Computed values

| Crystal | Symmetry | Method | Result |
|---|---|---|---|
| Mg3Nb2O8 | No. 64 | r2SCAN meta-GGA | √⟨u_a²⟩ of O at 298 K 0.082 Å; RMS atomic displacement (O, b axis, 298 K) 0.084 Å; u_rms of O along c at 298 K 0.081 Å |
| LiLaO2 | No. 14 | r2SCAN meta-GGA | √⟨u_a²⟩ of O at 298 K 0.086 Å; RMS atomic displacement (O, b axis, 298 K) 0.085 Å; u_rms of O along c at 298 K 0.090 Å |
| Ba2ZnS3 | No. 62 | r2SCAN+rVV10 | √⟨u_a²⟩ of Ba at 298 K 0.097 Å; RMS atomic displacement (Ba, b axis, 298 K) 0.096 Å; u_rms of Ba along c at 298 K 0.101 Å; √⟨u_a²⟩ of Zn at 298 K 0.097 Å; RMS atomic displacement (Zn, b axis, 298 K) 0.113 Å; u_rms of Zn along c at 298 K 0.096 Å |
| KZn(CO3)F | No. 188 | r2SCAN meta-GGA | u_rms of K along c at 298 K 0.108 Å; rms vibrational amplitude of potassium in a direction perpendicular to c at 298 K 0.129 Å; u_rms of Zn along c at 298 K 0.099 Å; rms vibrational amplitude of zinc in a direction perpendicular to c at 298 K 0.093 Å; u_rms of C along c at 298 K 0.100 Å; rms vibrational amplitude of carbon in a direction perpendicular to c at 298 K 0.084 Å |
| ZnCrTeO6 | No. 163 | r2SCAN meta-GGA | u_rms of Zn along c at 298 K 0.089 Å; rms vibrational amplitude of zinc in a direction perpendicular to c at 298 K 0.091 Å; u_rms of Cr along c at 298 K 0.074 Å; rms vibrational amplitude of chromium in a direction perpendicular to c at 298 K 0.059 Å; u_rms of Te along c at 298 K 0.066 Å; rms vibrational amplitude of tellurium in a direction perpendicular to c at 298 K 0.056 Å |
| VP2O7 | No. 15 | r2SCAN+U | √⟨u_a²⟩ of V at 298 K 0.075 Å; RMS atomic displacement (V, b axis, 298 K) 0.093 Å; u_rms of V along c at 298 K 0.074 Å; √⟨u_a²⟩ of P at 298 K 0.076 Å; RMS atomic displacement (P, b axis, 298 K) 0.087 Å; u_rms of P along c at 298 K 0.078 Å |
| Sr4Fe4O11 | Cmmm | r2SCAN+U | √⟨u_a²⟩ of O at 298 K 0.093 Å; RMS atomic displacement (O, b axis, 298 K) 0.081 Å; u_rms of O along c at 298 K 0.085 Å |
| Ba5PN5 | No. 12 | r2SCAN meta-GGA | √⟨u_a²⟩ of Ba at 298 K 0.098 Å; RMS atomic displacement (Ba, b axis, 298 K) 0.107 Å; u_rms of Ba along c at 298 K 0.107 Å; √⟨u_a²⟩ of P at 298 K 0.078 Å; RMS atomic displacement (P, b axis, 298 K) 0.083 Å; u_rms of P along c at 298 K 0.102 Å |